{"formula": "a-InGaZnO4", "case": "24 In atoms, defect-free, quenched sample 5", "xc": "HSE06 on r²SCAN geometries", "remark": "such values missed their lab check, which had only other elements; a learned potential made the glass", "mean absolute ¹¹⁵In quadrupolar coupling constant C_Q over all sites [MHz]": 194, "mean indium-115 quadrupolar coupling magnitude C_Q for the 12 atoms with 5 oxygen nearest neighbours [MHz]": 188, "mean indium-115 quadrupolar coupling magnitude C_Q for the 11 atoms with 6 oxygen nearest neighbours [MHz]": 197}